With r2SCAN molecular dynamics, we obtain for the recoil ejection of SiO from the surface of Si0.5Ge0.5(100) (2×1), H-capped on every dimer atom, with 13.1 nm⁻² of extra O added (whole SiO group kicked away from the surface along its normal, ligands shared with neighbours included, 3 Si-O and 1 O-Si surface bonds, Si 4.83 Å below the topmost atom, 1.22 nm² slab cell at 0 K) (remark: not checked against measurements) an outward kinetic energy left to the SiO once it has escaped (estimated after a recoil of 22.4 eV) of 0.32 eV.